First-principles data

[r²SCAN] Be1 F6 K1 Lu1 (P21/m, no. 11): magnitude of the Lu quadrupole coupling constant = 769 MHz, highest nuclear quadrupole resonance frequency of lutetium = 153 MHz, electric field gradient (EFG) V_zz at beryllium nuclei = -0.092 ×10²¹ V/m², electric field gradient asymmetry η at the beryllium nucleus = 0.83, magnitude of the Be quadrupole coupling constant = 0.117 MHz, highest nuclear quadrupole resonance frequency of beryllium = 0.065 MHz
[r²SCAN] Ga1 Ir1 Sc1 Ti1 (P4mm, no. 99): magnitude of the Ti quadrupole coupling constant = 9.43 MHz, highest nuclear quadrupole resonance frequency of titanium = 2.02 MHz, electric field gradient (EFG) V_zz at gallium nuclei = -1.17 ×10²¹ V/m², electric field gradient asymmetry η at the gallium nucleus = 0.00, magnitude of the Ga quadrupole coupling constant = 4.84 MHz, highest nuclear quadrupole resonance frequency of gallium = 2.42 MHz
[r²SCAN] SrGeRuO5 (C2/c): magnitude of the Ge quadrupole coupling constant = 7.40 MHz, highest nuclear quadrupole resonance frequency of germanium = 1.23 MHz, electric field gradient (EFG) V_zz at ruthenium nuclei = 5.27 ×10²¹ V/m², electric field gradient asymmetry η at the ruthenium nucleus = 0.31, magnitude of the Ru quadrupole coupling constant = 58.6 MHz, highest nuclear quadrupole resonance frequency of ruthenium = 17.3 MHz
[r²SCAN] Ga2 Ni6 Zr3 (Im-3m, no. 229): magnitude of the Ni quadrupole coupling constant = 6.87 MHz, highest nuclear quadrupole resonance frequency of nickel = 3.45 MHz, electric field gradient (EFG) V_zz at gallium nuclei = 2.87 ×10²¹ V/m², electric field gradient asymmetry η at the gallium nucleus = 0.00, magnitude of the Ga quadrupole coupling constant = 11.9 MHz, highest nuclear quadrupole resonance frequency of gallium = 5.93 MHz
[r2SCAN+U] Cr2 Mn3 O12 Si3 (Ia-3d, no. 230): magnitude of the O quadrupole coupling constant = 3.47 MHz, highest nuclear quadrupole resonance frequency of oxygen = 1.01 MHz
[r2SCAN+rVV10] Bi3 La1 Mg3 (R-3, no. 148): magnitude of the Mg quadrupole coupling constant = 1.76 MHz, highest nuclear quadrupole resonance frequency of magnesium = 0.528 MHz, electric field gradient (EFG) V_zz at bismuth nuclei = 13.8 ×10²¹ V/m², electric field gradient asymmetry η at the bismuth nucleus = 0.80, magnitude of the Bi quadrupole coupling constant = 141 MHz, highest nuclear quadrupole resonance frequency of bismuth = 22.2 MHz
[r2SCAN+U] Ba2 Cu1 O4 Zn1 (P4/mmm, no. 123): magnitude of the Cu quadrupole coupling constant = 29.8 MHz, highest nuclear quadrupole resonance frequency of copper = 14.9 MHz, electric field gradient (EFG) V_zz at zinc nuclei = -21.2 ×10²¹ V/m², electric field gradient asymmetry η at the zinc nucleus = 0.00, magnitude of the Zn quadrupole coupling constant = 62.6 MHz, highest nuclear quadrupole resonance frequency of zinc = 18.8 MHz
[r²SCAN] Sr2Co2Ge2N (C2/m): magnitude of the Co quadrupole coupling constant = 36.7 MHz, highest nuclear quadrupole resonance frequency of cobalt = 7.04 MHz, electric field gradient (EFG) V_zz at germanium nuclei = 8.40 ×10²¹ V/m², electric field gradient asymmetry η at the germanium nucleus = 0.19, magnitude of the Ge quadrupole coupling constant = 39.8 MHz, highest nuclear quadrupole resonance frequency of germanium = 6.62 MHz
[r²SCAN] HfZr2NiCu2In3 (Amm2): magnitude of the Zr quadrupole coupling constant = 26.0 MHz, highest nuclear quadrupole resonance frequency of zirconium = 7.54 MHz, electric field gradient (EFG) V_zz at nickel nuclei = -2.99 ×10²¹ V/m², electric field gradient asymmetry η at the nickel nucleus = 0.07, magnitude of the Ni quadrupole coupling constant = 11.7 MHz, highest nuclear quadrupole resonance frequency of nickel = 5.85 MHz
[r²SCAN] EuLuCuS3 (Cmcm): magnitude of the Lu quadrupole coupling constant = 236 MHz, highest nuclear quadrupole resonance frequency of lutetium = 46.8 MHz, electric field gradient (EFG) V_zz at copper nuclei = 1.26 ×10²¹ V/m², electric field gradient asymmetry η at the copper nucleus = 0.69, magnitude of the Cu quadrupole coupling constant = 6.72 MHz, highest nuclear quadrupole resonance frequency of copper = 3.61 MHz
[r2SCAN+U] Ag1 Cl6 Cr1 Mn1 (P-31c, no. 163): magnitude of the Cl quadrupole coupling constant = 22.6 MHz, highest nuclear quadrupole resonance frequency of chlorine = 12.6 MHz
[r²SCAN] Ga1 Rh1 Y1 (Pnma, no. 62): magnitude of the Ga quadrupole coupling constant = 23.5 MHz, highest nuclear quadrupole resonance frequency of gallium = 11.8 MHz
[r2SCAN+U] Ba2 Mo1 O6 U1 (Fm-3m, no. 225): magnitude of the Mo quadrupole coupling constant = 0.019 MHz, highest nuclear quadrupole resonance frequency of molybdenum = 0.006 MHz, electric field gradient (EFG) V_zz at oxygen nuclei = 1.82 ×10²¹ V/m², electric field gradient asymmetry η at the oxygen nucleus = 0.00, magnitude of the O quadrupole coupling constant = 1.13 MHz, highest nuclear quadrupole resonance frequency of oxygen = 0.338 MHz
[r2SCAN+rVV10] Hg1 K2 S4 Ti1 (I-4, no. 82): magnitude of the S quadrupole coupling constant = 11.6 MHz, highest nuclear quadrupole resonance frequency of sulfur = 5.90 MHz
[r²SCAN] B2 Co2 Dy1 (I4/mmm, no. 139): magnitude of the B quadrupole coupling constant = 0.970 MHz, highest nuclear quadrupole resonance frequency of boron = 0.485 MHz
[r²SCAN] Mg3MnRh3 (R-3m): magnitude of the Mn quadrupole coupling constant = 50.3 MHz, highest nuclear quadrupole resonance frequency of manganese = 15.1 MHz, electric field gradient (EFG) V_zz at rhodium nuclei = 6.93 ×10²¹ V/m², electric field gradient asymmetry η at the rhodium nucleus = 0.04
[r2SCAN+rVV10] ordered Cs0.5K0.5BeCl3 (C2/c, no. 15): magnitude of the K quadrupole coupling constant = 0.705 MHz, highest nuclear quadrupole resonance frequency of potassium = 0.363 MHz, electric field gradient (EFG) V_zz at beryllium nuclei = 0.98 ×10²¹ V/m², electric field gradient asymmetry η at the beryllium nucleus = 0.04, magnitude of the Be quadrupole coupling constant = 1.26 MHz, highest nuclear quadrupole resonance frequency of beryllium = 0.628 MHz
[r²SCAN] C1 Ir1 La2 Pd1 (P4/mmm, no. 123): magnitude of the Pd quadrupole coupling constant = 29.2 MHz, highest nuclear quadrupole resonance frequency of palladium = 8.77 MHz, electric field gradient (EFG) V_zz at carbon nuclei = -3.81 ×10²¹ V/m², electric field gradient asymmetry η at the carbon nucleus = 0.00
[r²SCAN] TiNi5Sb (P4/mmm): magnitude of the Sb quadrupole coupling constant = 58.8 MHz, highest nuclear quadrupole resonance frequency of antimony = 17.6 MHz
[r2SCAN+rVV10] Cr3 Mn1 Te8 (R-3m, no. 166): magnitude of the Cr quadrupole coupling constant = 2.08 MHz, highest nuclear quadrupole resonance frequency of chromium = 1.04 MHz
[r²SCAN] C5 Ca4 Ni2 Ru1 (C2/m, no. 12): magnitude of the Ru quadrupole coupling constant = 220 MHz, highest nuclear quadrupole resonance frequency of ruthenium = 59.0 MHz
[r2SCAN+rVV10] C13H9ClFNO (Cc): magnitude of the N quadrupole coupling constant = 3.44 MHz, highest nuclear quadrupole resonance frequency of nitrogen = 2.91 MHz, electric field gradient (EFG) V_zz at chlorine nuclei = 36.1 ×10²¹ V/m², electric field gradient asymmetry η at the chlorine nucleus = 0.14, magnitude of the Cl quadrupole coupling constant = 71.4 MHz, highest nuclear quadrupole resonance frequency of chlorine = 35.8 MHz
[r2SCAN+rVV10] C15H8ClNO2 (P-1): magnitude of the Cl quadrupole coupling constant = 69.1 MHz, highest nuclear quadrupole resonance frequency of chlorine = 34.6 MHz
[r²SCAN] Au2 Ru1 Zr1 (P4/mmm, no. 123): magnitude of the Ru quadrupole coupling constant = 79.5 MHz, highest nuclear quadrupole resonance frequency of ruthenium = 23.8 MHz
[r2SCAN+rVV10] Hf2 Sb1 Te2 (R-3m, no. 166): magnitude of the Sb quadrupole coupling constant = 36.8 MHz, highest nuclear quadrupole resonance frequency of antimony = 11.0 MHz, electric field gradient (EFG) V_zz at tellurium nuclei = -1.53 ×10²¹ V/m², electric field gradient asymmetry η at the tellurium nucleus = 0.00
[r²SCAN] F8 K1 Pb1 Rb2 (P2/m, no. 10): magnitude of the K quadrupole coupling constant = 4.49 MHz, highest nuclear quadrupole resonance frequency of potassium = 2.56 MHz, electric field gradient (EFG) V_zz at lead nuclei = 18.2 ×10²¹ V/m², electric field gradient asymmetry η at the lead nucleus = 0.23
[r²SCAN] Au2 Sc2 Zr1 (P4/mbm, no. 127): magnitude of the Zr quadrupole coupling constant = 26.4 MHz, highest nuclear quadrupole resonance frequency of zirconium = 7.93 MHz
[r²SCAN] Cu2ZnSnS4 (I-42m): magnitude of the Zn quadrupole coupling constant = 0.967 MHz, highest nuclear quadrupole resonance frequency of zinc = 0.290 MHz, electric field gradient (EFG) V_zz at tin nuclei = 1.45 ×10²¹ V/m², electric field gradient asymmetry η at the tin nucleus = 0.00, electric field gradient (EFG) V_zz at sulfur nuclei = 10.7 ×10²¹ V/m², electric field gradient asymmetry η at the sulfur nucleus = 0.39
[r²SCAN] Nb1 Sb1 (P213, no. 198): magnitude of the Sb quadrupole coupling constant = 114 MHz, highest nuclear quadrupole resonance frequency of antimony = 34.3 MHz
[r²SCAN] ScNi4Ga (Cmmm): magnitude of the Ga quadrupole coupling constant = 34.3 MHz, highest nuclear quadrupole resonance frequency of gallium = 19.6 MHz
[r²SCAN] CsLiCrO4 (P21/c): magnitude of the Li quadrupole coupling constant = 0.024 MHz, highest nuclear quadrupole resonance frequency of lithium = 0.012 MHz, electric field gradient (EFG) V_zz at chromium nuclei = -0.41 ×10²¹ V/m², electric field gradient asymmetry η at the chromium nucleus = 0.85, magnitude of the Cr quadrupole coupling constant = 1.48 MHz, highest nuclear quadrupole resonance frequency of chromium = 0.826 MHz
[r²SCAN] Mn1 Mo1 Rh6 (P4/mmm, no. 123): magnitude of the Mn quadrupole coupling constant = 1.51 MHz, highest nuclear quadrupole resonance frequency of manganese = 0.453 MHz